Simulation summary

InSbSe3 in C2/m
functional: PBE+D3(BJ)
average Se-site bond length (first coordination sphere): 2.843 Å

InGaAl2Se6 (indium gallium aluminum selenide) in Cm
functional: GGA-PBEsol
average Se-site bond length (first coordination sphere): 2.444 Å

GeHfSe8SiSn in P2
functional: GGA-PBEsol
average Se-site bond length (first coordination sphere): 2.376 Å

InGaSe3 in C2/m
functional: GGA-PBEsol
average Se-site bond length (first coordination sphere): 2.892 Å

Mn5Se8 in C2/m
functional: GGA-PBEsol
average Se-site bond length (first coordination sphere): 2.433 Å

Hf2ZrSiSe8 in Cm
functional: GGA-PBE
average Se-site bond length (first coordination sphere): 2.606 Å

Bi2Ge2Se5 in Cm
functional: r²SCAN
average Se-site bond length (first coordination sphere): 2.936 Å

MnCr2Se4 (manganese chromium selenide) in C2/m
functional: GGA-PBEsol
average Se-site bond length (first coordination sphere): 2.531 Å